{"formula": "CsLiNb2O6", "sg": "P-3", "xc": "DFT (r2SCAN)", "formation energy from the elements [eV atom⁻¹]": -2.73}
{"formula": "LaRu₂", "sg": "P6₃/mmc, #194", "xc": "DFT (PBEsol)", "formation energy from the elements [eV atom⁻¹]": -0.08}
{"formula": "CaNi5", "sg": "P6/mmm", "xc": "DFT (r2SCAN)", "formation energy from the elements [eV atom⁻¹]": -0.08}
{"formula": "CrZn₂", "sg": "P6/mmm, #191", "xc": "DFT (PBE)", "formation energy from the elements [eV atom⁻¹]": 0.09}
{"formula": "Ca₂O₆SrW", "sg": "Pc, #7", "xc": "DFT (r2SCAN)", "formation energy from the elements [eV atom⁻¹]": -3.05}
{"formula": "Cl₆MnRu", "sg": "R3, #146", "xc": "r²SCAN+U+rVV10", "formation energy from the elements [eV atom⁻¹]": -1.05}
{"formula": "Cs₄Ni₂O₅", "sg": "C2/m, #12", "xc": "DFT (r2SCAN)", "formation energy from the elements [eV atom⁻¹]": -1.28}
{"formula": "KSbSeTe", "sg": "Pm, #6", "xc": "r²SCAN+rVV10", "formation energy from the elements [eV atom⁻¹]": -0.70}
{"formula": "tetragonal F₆KRb₂Sc", "xc": "DFT (PBE)", "formation energy from the elements [eV atom⁻¹]": -3.30}
{"formula": "BaNi₃Si₃Zn₂", "sg": "Cmcm, #63", "xc": "r²SCAN+rVV10", "formation energy from the elements [eV atom⁻¹]": -0.43}
{"formula": "F₃HgTl", "sg": "Cmcm, #63", "xc": "DFT (r2SCAN)", "formation energy from the elements [eV atom⁻¹]": -1.73}
{"formula": "SeSiZr", "sg": "P4/nmm, #129", "xc": "DFT (r2SCAN)", "formation energy from the elements [eV atom⁻¹]": -1.20}